DFT results

In3HfF9 (Cc) by r2SCAN meta-GGA -> average Bader volume of In 20.9 Å^3, average Bader volume of Hf 9.9 Å^3, average Bader volume of F 16.7 Å^3
CuS2 (Pnnm) by r2SCAN meta-GGA -> average Bader volume of Cu 11.0 Å^3, average Bader volume of S 19.1 Å^3
LiRaBS3 (P21/c) by r2SCAN meta-GGA -> average Bader volume of Li 3.7 Å^3, average Bader volume of Ra 30.6 Å^3, average Bader volume of B 4.4 Å^3, average Bader volume of S 32.5 Å^3
SrLaReN4 (P21/m) by r2SCAN meta-GGA -> average Bader volume of Sr 18.7 Å^3, average Bader volume of La 19.5 Å^3, average Bader volume of Re 12.3 Å^3, average Bader volume of N 18.1 Å^3
Ra4AcMn3O12 (R-3m) by r2SCAN+U -> average Bader volume of Ra 26.4 Å^3, average Bader volume of Mn 6.6 Å^3, average Bader volume of Ac 20.4 Å^3, average Bader volume of O 13.6 Å^3
RuRhAl2 (P4/mmm) by r2SCAN meta-GGA -> average Bader volume of Ru 21.9 Å^3, average Bader volume of Rh 21.0 Å^3, average Bader volume of Al 4.9 Å^3
Ruddlesden-Popper Sr4Ru3O10 (I4/mmm) by r2SCAN meta-GGA -> average Bader volume of Sr 16.0 Å^3, average Bader volume of Ru 10.1 Å^3, average Bader volume of O 12.4 Å^3
CuHgCr4S8 (F-43m) by r2SCAN meta-GGA -> average Bader volume of Cu 14.3 Å^3, average Bader volume of Hg 22.7 Å^3, average Bader volume of Cr 9.7 Å^3, average Bader volume of S 22.5 Å^3